[DFT-r2SCAN] SnCdMgF₆ (P312, trigonal): average Bader charge of Mg = 1.79 e, average Bader charge of Cd = 1.49 e, average Bader charge of Sn = 1.71 e, average Bader charge of F = -0.83 e
[DFT-r2SCAN] IrNi₃Sr₂As₄ (P4̄m2, tetragonal): average Bader charge of Sr = 1.38 e, average Bader charge of Ni = -0.05 e, average Bader charge of Ir = -0.68 e, average Bader charge of As = -0.48 e
[DFT-r2SCAN] Ga4SnO7 (Pmn21): average Bader charge of Ga = 1.94 e, average Bader charge of Sn = 1.48 e, average Bader charge of O = -1.32 e
[DFT-r2SCAN] MgAg2Au (F-43m): average Bader charge of Mg = 1.61 e, average Bader charge of Ag = -0.25 e, average Bader charge of Au = -1.12 e